monoclinic Bi2AsS2 (C2/m) was studied in G0W0 from HSE06 with spin-orbit coupling, where its inversion energy by G0W0 (negative if inverted) equals 0.48 eV, its margin of the class by G0W0 equals 0.48 eV and its lasting inversion energy by G0W0 equals 0.48 eV. tetragonal PbO2 (P42/nmc) was studied in G0W0 from HSE06 with spin-orbit coupling, where its inversion energy by G0W0 (negative if inverted) equals 0.92 eV, its margin of the class by G0W0 equals 0.92 eV and its lasting inversion energy by G0W0 equals 0.92 eV. Bi2Sb2Se3 (R-3m) was studied in G0W0 from HSE06 with spin-orbit coupling, where its inversion energy by G0W0 (negative if inverted) equals -1.07 eV, its margin of the class by G0W0 equals 0.85 eV and its lasting inversion energy by G0W0 equals -0.85 eV. Within G0W0 from HSE06 with spin-orbit coupling, rhombohedral InGeSe (R-3m) is found to have an inversion energy by G0W0 (negative if inverted) of 1.00 eV and a margin of the class by G0W0 of 1.00 eV. Within G0W0 from HSE06 with spin-orbit coupling, In4GeSb2Te (I-42m) is found to have an inversion energy by G0W0 (negative if inverted) of 0.24 eV, a margin of the class by G0W0 of 0.24 eV and a lasting inversion energy by G0W0 of 0.24 eV. CaAuSb (P63mc) was studied in G0W0 from HSE06 with spin-orbit coupling, where its inversion energy by G0W0 (negative if inverted) equals -0.61 eV, its margin of the class by G0W0 equals 0.61 eV and its lasting inversion energy by G0W0 equals -0.61 eV. tetragonal Bi3O2S3 (I4/mmm) was studied in G0W0 from HSE06 with spin-orbit coupling, where its inversion energy by G0W0 (negative if inverted) equals 0.70 eV, its margin of the class by G0W0 equals 0.70 eV and its lasting inversion energy by G0W0 equals 0.70 eV. cubic CdPo (F-43m) was studied in G0W0 from HSE06 with spin-orbit coupling, where its inversion energy by G0W0 (negative if inverted) equals -0.63 eV and its margin of the class by G0W0 equals 0.63 eV. Within G0W0 from HSE06 with spin-orbit coupling, orthorhombic Si2Te (Cmcm) is found to have an inversion energy by G0W0 (negative if inverted) of 0.76 eV, a margin of the class by G0W0 of 0.76 eV and a lasting inversion energy by G0W0 of 0.76 eV. Within G0W0 from HSE06 with spin-orbit coupling, CsCl-type CdO is found to have an inversion energy by G0W0 (negative if inverted) of 0.73 eV, a margin of the class by G0W0 of 0.73 eV and a lasting inversion energy by G0W0 of 0.73 eV. monoclinic Bi6Po2Te4Se3 (C2/m) was studied in G0W0 from HSE06 with spin-orbit coupling, where its inversion energy by G0W0 (negative if inverted) equals -0.52 eV, its margin of the class by G0W0 equals 0.28 eV and its lasting inversion energy by G0W0 equals -0.28 eV. As2TeSe2 (P21/c) was studied in G0W0 from HSE06 with spin-orbit coupling, where its inversion energy by G0W0 (negative if inverted) equals 2.14 eV, its margin of the class by G0W0 equals 2.14 eV and its lasting inversion energy by G0W0 equals 2.14 eV. Within G0W0 from HSE06 with spin-orbit coupling, tetragonal Hg2SnSiAs4 (I-4) is found to have an inversion energy by G0W0 (negative if inverted) of -0.17 eV, a margin of the class by G0W0 of 0.12 eV and a lasting inversion energy by G0W0 of -0.12 eV. Within G0W0 from HSE06 with spin-orbit coupling, cubic Li5AgHg3Sb4 (P-43m) is found to have an inversion energy by G0W0 (negative if inverted) of -0.15 eV, a margin of the class by G0W0 of 0.15 eV and a lasting inversion energy by G0W0 of -0.15 eV. orthorhombic NaHgAs (Fddd) was studied in G0W0 from HSE06 with spin-orbit coupling, where its inversion energy by G0W0 (negative if inverted) equals 2.65 eV, its margin of the class by G0W0 equals 2.65 eV and its lasting inversion energy by G0W0 equals 2.65 eV. Within G0W0 from HSE06 with spin-orbit coupling, rhombohedral Bi (R-3m) is found to have an inversion energy by G0W0 (negative if inverted) of -2.54 eV, a margin of the class by G0W0 of 0.06 eV and a lasting inversion energy by G0W0 of 0.00 eV.